1. KAgO2 [Cmcm, #63]: r²SCAN+D4 maximum zone-centre phonon frequency ω_max of the modelled cell 597.2 cm⁻¹